Calculated properties

## RuNi3GeSi3 (R3)
LDA results
near-Fermi-level density of states (DOS, window half-width ≈ 0.2 eV): 0.346 states/eV per atom

## PtGeSeTe (R3m)
GGA-PBEsol results
near-Fermi-level density of states (DOS, window half-width ≈ 0.2 eV): 0.489 states/eV per atom
mean magnitude of the group velocity on the Fermi surface: 9.267 10⁵ m/s

## ZrVW (Imma), +1.2% biaxial strain in the (010) plane
GGA-PBEsol results
near-Fermi-level density of states (DOS, window half-width ≈ 0.2 eV): 1.240 states/eV per atom

## Sr₂BiTaO₆ (P4/mmm), at 6 GPa
GGA-PBE results
near-Fermi-level density of states (DOS, window half-width ≈ 0.2 eV): 0.104 states/eV per atom

## NbAl2 (Fm-3m)
r²SCAN results
near-Fermi-level density of states (DOS, window half-width ≈ 0.2 eV): 0.983 states/eV per atom

## In₂GaAlSb₄ (P3m1), -3.6% biaxial strain in the (11-20) plane
GGA-PBE results
near-Fermi-level density of states (DOS, window half-width ≈ 0.2 eV): 0.033 states/eV per atom
average in-plane stress (tensile positive): -3.028 GPa

## Ni₂In₃ (P3̄m1)
r²SCAN results
near-Fermi-level density of states (DOS, window half-width ≈ 0.2 eV): 0.320 states/eV per atom

## VNiF (R3m), -2.25% biaxial strain in the (0001) plane
TPSS results
near-Fermi-level density of states (DOS, window half-width ≈ 0.2 eV): 0.875 states/eV per atom
mean magnitude of the group velocity on the Fermi surface: 2.941 10⁵ m/s

## PdNi3Ge2Si2 (Pm)
GGA-PBEsol results
near-Fermi-level density of states (DOS, window half-width ≈ 0.2 eV): 0.283 states/eV per atom

## kappa-Fe₃AlC
GGA-PBE results
near-Fermi-level density of states (DOS, window half-width ≈ 0.2 eV): 0.922 states/eV per atom
spin polarisation of the electronic states near the Fermi level: -57.66 %
maximum local spin moment: 1.073 Bohr magnetons

## Fe₃Pt₂Pd₃ (P4̄m2)
GGA-PBEsol results
near-Fermi-level density of states (DOS, window half-width ≈ 0.2 eV): 0.907 states/eV per atom
spin polarisation of the electronic states near the Fermi level: -57.45 %
maximum local spin moment: 3.026 Bohr magnetons

## rhodium germanide (Pm3̄m), +4.5% shear strain between [110] and [001]
GGA-PBE results
near-Fermi-level density of states (DOS, window half-width ≈ 0.2 eV): 1.194 states/eV per atom
mean magnitude of the group velocity on the Fermi surface: 3.357 10⁵ m/s
E_strain: 3.300 meV/atom
shear stress component: 1.687 GPa

## NbMoN₂ (Pmm2)
WC results
near-Fermi-level density of states (DOS, window half-width ≈ 0.2 eV): 0.407 states/eV per atom
mean magnitude of the group velocity on the Fermi surface: 4.423 10⁵ m/s

## Mn₃PtAu₂Sb₃ (P3m1), on the lattice of Mn3PtNi2Sb3
r²SCAN results
near-Fermi-level density of states (DOS, window half-width ≈ 0.2 eV): 0.242 states/eV per atom
spin polarisation of the electronic states near the Fermi level: 9.11 %
maximum local spin moment: 4.079 Bohr magnetons

## iron monosilicide (Pm3̄m)
GGA-PBEsol results
remark: doubtful
near-Fermi-level density of states (DOS, window half-width ≈ 0.2 eV): 0.237 states/eV per atom

## Ir2GeSi (Pmn21)
RPBE results
near-Fermi-level density of states (DOS, window half-width ≈ 0.2 eV): 0.546 states/eV per atom

## MoSi3C4 (P3m1)
GFN1-xTB (tight binding) results
near-Fermi-level density of states (DOS, window half-width ≈ 0.2 eV): 0.406 states/eV per atom

## Ta5WN3 (Cm), -3% biaxial strain in the (100) plane, other dimensions held
GGA-PBE results
near-Fermi-level density of states (DOS, window half-width ≈ 0.2 eV): 0.417 states/eV per atom
E_strain: 57.47 meV/atom
average in-plane stress (tensile positive): -24.18 GPa

## θ-CuGa₂ (P4/mmm), -2.25% biaxial strain in the (001) plane, other dimensions held
PW91 results
near-Fermi-level density of states (DOS, window half-width ≈ 0.2 eV): 0.248 states/eV per atom
mean magnitude of the group velocity on the Fermi surface: 10.99 10⁵ m/s

## Ti3Se5S, sheet, +1.5% biaxial strain in its plane
r²SCAN results
near-Fermi-level density of states (DOS, window half-width ≈ 0.2 eV): 0.125 states/eV per atom

## half-Heusler MgPtSb (F-43m)
r²SCAN results
near-Fermi-level density of states (DOS, window half-width ≈ 0.2 eV): 0.391 states/eV per atom
mean magnitude of the group velocity on the Fermi surface: 8.493 10⁵ m/s

## PbSi₄Ge₅ (I4̄m2), +1% biaxial strain in the (001) plane
GGA-PBE results
near-Fermi-level density of states (DOS, window half-width ≈ 0.2 eV): 0.058 states/eV per atom
E_strain: 1.700 meV/atom
average in-plane stress (tensile positive): 1.139 GPa

## ZnHgTe2 (P4/mmm)
r²SCAN results
near-Fermi-level density of states (DOS, window half-width ≈ 0.2 eV): 0.402 states/eV per atom
mean magnitude of the group velocity on the Fermi surface: 7.854 10⁵ m/s

## TaNbAsP (Pmm2), +1.5% biaxial strain in the (001) plane, other dimensions held
r²SCAN results
remark: doubtful
near-Fermi-level density of states (DOS, window half-width ≈ 0.2 eV): 0.092 states/eV per atom